Simulation summary

According to r2SCAN, tetragonal GeNi6Si in P4/mmm has a volume-normalised absorption cross-section of a small spherical particle in water over 400–700 nm of 22 μm²/μm³ and a volume-normalised absorption cross-section of a small spherical particle in water over 700–1350 nm of 4.4 μm²/μm³.
According to r2SCAN, tetragonal Ba2CuNaO4 in P4/mmm has a hull distance of 28 meV/atom, a cohesive energy of 4.54 eV atom⁻¹ and a crystallographic density Dx of 5.54 g cm⁻³.
According to r2SCAN+U shifted to the HSE06 gap, monoclinic BH5NO9P2V in P21/c has a n (λ = 589 nm, E at 26° to a) of 1.60, a refractive index at 589 nm for light polarized along b of 1.62 and a principal refractive index at 589 nm (axis inclined 40° to c) of 1.64.
At the r2SCAN level, orthorhombic Mg6Ni6Sr in Immm shows a lightness (L*) of 78, a colour parameter a* of 8, a CIELAB b* of 4 and a CIELAB chroma of 8.
At the r2SCAN level, monoclinic CuMnRbS3 in P21/m shows a g(EF) of 0.31 per eV per atom.
According to r2SCAN, TaCoPd2 in Amm2 has an EFG tensor eigenvalue Vzz for Co of 2.97 ×10²¹ V/m², a η of the EFG at Co of 0.72, a magnitude of e²qQ/h at the Co site of 30.1 MHz and a max. NQR freq. (Co) of 6.11 MHz.
At the r2SCAN level, orthorhombic AuCa2Ga3 in Fmmm shows a V/N of 21.6 A^3/atom.
According to r2SCAN+rVV10 shifted to the HSE06 gap, monoclinic FO3Tc in P21/c has a long-wavelength refractive index of 2.22, an ion-clamped dielectric constant of 4.91, an optical constant n at 589 nm of 2.32, a birefringence in the long-wavelength limit of 0.338, a birefringence Δn at 589 nm of 0.403 and an Abbe no. of 16.
According to r2SCAN, monoclinic Ag2GaSr2 in C2/m has a reflectivity (450 nm) of 59 %, a reflectivity (550 nm) of 60 %, a reflectivity (633 nm) of 60 % and a reflectivity (650 nm) of 60 %.
According to r2SCAN+U, monoclinic Ag3Cl2CrF6 in C2/m has a local magnetic moment on Cr of 1.98 μB and a local magnetic moment on Cl of -0.17 μB.
At the r2SCAN level, rhombohedral LiO8Ru2Tl in R-3 shows a magnetic moment per atom of 0.17 μB/atom.
At the r2SCAN level, rhombohedral Al2Pd7Sr3 in R-3m shows a g(EF) of 0.35 per eV per atom.
According to r2SCAN, trigonal GeMgP in P-3m1 has a wavelength of the dip in reflectivity of 650 nm and a reflectance R(λ_dip) of 24 %.
According to r2SCAN, tetragonal CdF6LiMg in P42nm has a V/N of 11.8 A^3/atom.
According to r2SCAN+rVV10, orthorhombic As2CaSr2 in Ibam has a shear elastic modulus of 20.2 GPa, a Young's modulus of 51.6 GPa, a Poisson ratio of 0.28, a crystallographic density Dx of 3.82 g cm⁻³, a modulus of hydrostatic compression of 38.0 GPa and a universal anisotropy index A^U of 0.16.
According to r2SCAN, TiCoRhSn in F-43m has a wavelength of the dip in reflectivity of 500 nm and a reflectance R(λ_dip) of 47 %.
According to r2SCAN+rVV10, KGeVTe3 in P21/m has a magnetisation μ0M of 0.13 T.
At the r2SCAN+U level, monoclinic Bi4Mn2Nb4O23Sr4 in C2/m shows an electron band mass of 0.53 m0.
According to r2SCAN+rVV10, orthorhombic Cs2MnPo2 in Ibam has a conduction-band effective mass along c of 0.27 m0, an electron effective mass me* along the a direction of 0.29 m0 and an effective electron mass in the b direction of 0.30 m0.
According to r2SCAN+rVV10, CsK2Pt3P2 in R-3m has a magnitude of e²qQ/h at the K site of 1.14 MHz, a max. NQR freq. (K) of 0.570 MHz, an EFG tensor eigenvalue Vzz for P of -1.13 ×10²¹ V/m² and a η of the EFG at P of 0.00.
According to r2SCAN+rVV10, Fr2AgCmCl6 in Fm-3m has a mean Bader basin volume V_Bader of Fr of 42.7 Å³, a mean Bader basin volume V_Bader of Ag of 18.6 Å³, a ⟨V_Bader⟩(Cm) of 18.7 Å³ and a mean Bader basin volume V_Bader of Cl of 31.7 Å³.
According to r2SCAN+U, monoclinic Br6CeIn3 in P21/c has a magnetisation μ0M of 0.031 T.
At the r2SCAN+rVV10 level, C8H4Cu2IN5 in C2/c shows an electron DOS effective mass of 9.4 m0, an effective conduction band density of states (300 K) of 7.2e+20 per cm³, a spacing of the two lowest CBs of 0.00 eV, a hole eff. mass of 15 m0, a hole DOS effective mass of 11 m0 and an effective DOS Nv (T = 300 K) of 9.3e+20 per cm³.
According to r2SCAN, Ca2AgAl in P21/m has a minimum silver–aluminum bond distance d_min of 2.62 angstrom, a minimum calcium–silver bond distance d_min of 3.21 angstrom and a minimum calcium–aluminum bond distance d_min of 3.23 angstrom.